Simulation summary

- C2GeLu4 (space group R-3m, no. 166): r2SCAN+D4 ΔHf -0.61 eV atom⁻¹
- N7Sc5Ti4 (space group P-3m1, no. 164): r2SCAN ΔHf -1.84 eV atom⁻¹
- Al2Rh3S (space group I4/mmm, no. 139): r2SCAN ΔHf -0.81 eV atom⁻¹
- zirconium(IV) nitride (space group P2_1/m, no. 11): PBEsol ΔHf -1.63 eV atom⁻¹
- As16BIn15 (space group I-43m, no. 217): HSEsol ΔHf -0.28 eV atom⁻¹
- BiO6RhTe (space group P-31c, no. 163): r2SCAN ΔHf -1.16 eV atom⁻¹
- Ga16RhSn6SbO40 (space group P1): r2SCANh ΔHf -1.88 eV atom⁻¹
- C2Ta2Ti (space group C2/c, no. 15): r2SCAN ΔHf -0.73 eV atom⁻¹